DFT results

Compound  Space group  System  Functional  Remark  Result  measured
GeSbSe3  R-3  -  HSE06+D3(BJ)  -  formation energy per atom -0.27 eV per atom  -
BiFrPb  Imm2  (100)-oriented surface, 10.3 Å film  HSE06  -  computed direct band gap 1.365 eV  -
Ba2AuN2  C2/c  (010) surface, 6.4 Å film  HSE06  doubtful: this k-mesh is coarse for a metal  work function φ 2.01 eV  -
CoF<sub>6</sub>Li<sub>2</sub>Mg  R3  Zn<sub>Li</sub> (6-fold site), 1 in 8  r²SCAN+rVV10  -  ΔE<sub>sub</sub> 3.79 eV  -
Ca3MnN3  Cmcm  neutral Mn vacancy, 56-atom cell  PBEsol  doubtful: the moment doesn't fit the electron count, so bands are partly filled on this k-mesh  computed energy gap between occupied and unoccupied states 0.000 eV  -
1T-stannic selenide  -  Co<sub>Sn</sub>, 1 in 9  HSE06  -  computed widest DOS gap near the Fermi level E<sub>F</sub> 0.586 eV; computed energy gap between occupied and unoccupied states 0.258 eV; maximum site-projected spin moment 0.403 μB  undoped SnSe2 (P-3m1): band gap 1.02 eV
Al<sub>5</sub>NbRu<sub>6</sub>  Immm  (001)-oriented surface, 6.4 Å film  r²SCAN  -  computed energy band gap 0.00 eV  -
W5Ag  Cmmm  -  mBEEF  doubtful: it includes the strain energy of another functional's geometry  formation energy per atom 0.49 eV per atom  -